Calculated properties

formula & system & functional & remark & result \\
\hline
monoclinic HfO₂ & C_O defect, on the O site with 3 Hf neighbours at a mean 2.08 Å, net spin 1 μB at charge +5 and 0 μB at charge +4 & HISS & it has rearranged away from the named sites; one charge is never the lowest (negative U); one vibration describes it poorly; the host also self-traps holes; such barriers missed their lab check, and real ones can be far lower & classical capture barrier from the configuration-coordinate curves (hole capture at charge +4) 0.48 eV; Marcus capture barrier (hole capture at charge +4) 0.09 eV \\
aqueous-phase [Ce(C₆H₅O₇)(H₂O)₆] & capped square antiprismatic, doublet, ligand bound by 1 alcohol OH and 2 carboxyl O, protonated at coordinated alcohol O; ligand, in any protonation state: citrate & ωB97M-V/SMD//B3LYP-D4 with no outer waters & - & intrinsic atomic orbital charge on Ce 1.40 e; intrinsic atomic orbital charge on the citrate ligand -2.23 e; mean intrinsic atomic orbital charge per water ligand 0.14 e; intrinsic atomic orbital charge on the most positive H 0.428 e; spin population on Ce 1.01 \\